{"formula": "a-SiO2 (F coverage: 4.1 nm⁻²)", "case": "reaction MoOCl4 → MoOCl3* + Cl* (opening one of the surface's Si-O bonds), 1.45 nm² supercell", "xc": "rev-vdW-DF2//r²SCAN+rVV10", "remark": "r2SCAN+rVV10 missed its lab check on barriers; a higher saddle may lie on the way; one patch of a glass that a learned potential made; the slab has a lower form", "activation barrier (from the adsorbed state) [eV]": 1.19, "transition-state energy (relative to the separated reactants) [eV]": 0.64}
{"formula": "amorphous WO3 with an OH density of 4.1 nm⁻², as a model of native W oxide", "case": "reaction Mo(NMe2)4 → Mo(NMe2)3* + NMe2* (Mo(NMe2)4 = tetrakis(dimethylamido)molybdenum), 1.46 nm² supercell", "xc": "optB88-vdW//r²SCAN+rVV10", "remark": "r2SCAN+rVV10 missed its lab check on barriers; from a constrained structure, not a true saddle; its electronic state is in doubt; one patch of a glass that a learned potential made", "activation barrier (from the adsorbed state) [eV]": 0.51, "transition-state energy (relative to the separated reactants) [eV]": -1.71}
{"formula": "bare TiN(100) surface", "case": "reaction C5H9O2* + H2 → tBuCOOH + H* at a full inhibitor layer of pivalic acid (bound by tBuCOOH → C5H9O2* + ½ H2; 3.9 per nm²), 1.78 nm² supercell", "xc": "rev-vdW-DF2//r²SCAN+rVV10", "remark": "r2SCAN+rVV10 missed its lab check on layers' densities and losses; a higher saddle may lie on the way; the reference surface relaxed to a lower form", "activation barrier (from the adsorbed state) [eV]": 1.87, "transition-state energy (relative to the separated reactants) [eV]": 1.70}
{"formula": "wurtzite CoO(0001) with 5.7 bridging OH per nm² (a model of cobalt's native oxide), carrying the product of Mo(CO)6 → Mo(CO)5* + CO", "case": "reaction Mo(CO)5* + H2 → Mo(CO)4(H2)* + CO, 1.40 nm² cell", "xc": "optB88-vdW//r²SCAN+rVV10", "remark": "not checked against measurements; a lower path may exist; the ligand could probably leave far faster unaided; this method nearly closes the oxide's gap", "activation barrier (from the adsorbed state) [eV]": 0.52, "transition-state energy (relative to the separated reactants) [eV]": 0.41}
{"formula": "amorphous Al2O3 with 7.2 OH per nm², carrying the product of O-H* + MoCp2H2 → O-MoH2(C5H5)* + CpH", "case": "reaction MoH2(C5H5)* + H2 → MoH3(C5H5)* + H* (with that H on an atom that held the fragment), 1.11 nm² supercell", "xc": "HSE06-D3(BJ)//r²SCAN+rVV10", "remark": "not checked against measurements; one patch of a glass that a learned potential made; the slab has a lower form", "activation barrier (from the adsorbed state) [eV]": 1.07, "transition-state energy (relative to the separated reactants) [eV]": 0.94, "reaction energy (from the separated reactants to the adsorbed products) [eV]": 0.37}
{"formula": "Mo(110) (clean surface)", "case": "reaction C2H5O* → C2H4 + OH* at a full inhibitor layer of ethanol (bound by EtOH → C2H5O* + ½ H2; 5.9 per nm²), 1.54 nm² supercell", "xc": "optB88-vdW//r²SCAN+rVV10", "remark": "r2SCAN+rVV10 missed its lab check on layers' densities and losses; the reference surface relaxed to a lower form", "activation barrier [eV]": 1.07, "largest barrier from a minimum on the path itself [eV]": 1.72, "reaction energy (to the adsorbed products) [eV]": 0.70, "reaction energy (to the separated products) [eV]": 1.22, "desorption energy of the gaseous product [eV]": 0.52}
{"formula": "a-HfO2 (F coverage: 6.7 nm⁻²)", "case": "reaction F* + MoO2Cl2 → MoO2FCl2* (bound by one of its O in the place of that F), 1.19 nm² supercell", "xc": "ωB97M-V//r²SCAN+rVV10", "remark": "r2SCAN+rVV10 missed its lab check on barriers; a lower path may exist; includes a rearrangement of the surface; one patch of a glass that a learned potential made; the slab has a lower form", "activation barrier (from the adsorbed state) [eV]": 1.14}
{"formula": "Pt(111) (clean surface)", "case": "reaction C4H7O* + H2O → butanal + OH* at a full inhibitor layer of butanal (bound by butanal → C4H7O* + ½ H2; 5.4 per nm²), 1.67 nm² supercell", "xc": "r²SCAN+rVV10", "remark": "this method missed its lab check on layers' densities and losses", "activation barrier (from the adsorbed state) [eV]": 1.63, "transition-state energy (relative to the separated reactants) [eV]": 1.39, "reaction energy (from the separated reactants to the adsorbed products) [eV]": 0.84}